BaPdZnGa (R3m) / DFT (LDA) / calculated E_gap 0.00 eV
Pt₈Sn (I4/mmm) / r2SCAN+rVV10 / electronic density of states near the Fermi level (within about 0.2 eV) 0.933 states/eV per atom
MoN (Pnma) / DFT-HSE06 / calculated E_gap 0.00 eV; vs measured: MoN (hexagonal, ordered, P63mc): band gap = 0 eV (a metal, no gap)
Hf₄ON (Cmmm), lattice fixed to that of Hf₄CN / DFT-HSE06 / calculated E_gap 0.00 eV
Mg₃Mn₂FePt₆ (Cmmm) / DFT-PBEsol (remark: not the ground state; doubtful: it relaxed to a cell whose proportions differ from the given one's by over 8%) / ΔEf -0.50 eV per atom
NbPd6Sb (P4/mmm) / PET-OMAD-S (machine-learned potential) / bulk modulus 177 GPa
AuPO₄ (C2/c) / MS2 / calculated E_gap 2.29 eV
K₃ScNb₂O₈ (P3̄m1), lattice fixed to that of K₃LuNb₂O₈ / B3LYP+SOC / calculated lowest direct bandgap 5.973 eV